Calculated properties

formula	symmetry	method	result	expt.
Na5I3Br2	Immm	r²SCAN+rVV10	crystal density 3.64 g/cc; ΔE vs. competing phases 12 meV atom⁻¹; cohesive energy 2.89 eV atom⁻¹	-
AlLiO6Te2	P2_1	r²SCAN	atomic volume 13.1 Å3/atom	-
β-TeI	C2/m	optB86b-vdW	E_f -0.07 eV atom⁻¹	TeI (α, P-1): formation enthalpy -7.91 kJ/mol (298.15 K, e.m.f.)
Al2BaSi2	I4/mmm	r²SCAN, from the optical spectrum	Drude plasma frequency 2.93 eV	-
AsNdOPt	P4/nmm	r²SCAN+rVV10, from the Fermi surface	mean free-carrier plasma frequency ω_pl 4.31 eV	-
Cs2AuP	Cmcm	r²SCAN, of the electrons alone, at long wavelengths	Δn 0.570; index of refraction 2.548	-
Br5Nb	P-1	HSE	calculated min. direct gap 2.50 eV	-
anti-Ruddlesden–Popper As2Ba4O	-	r²SCAN+rVV10	E_f -1.80 eV atom⁻¹	-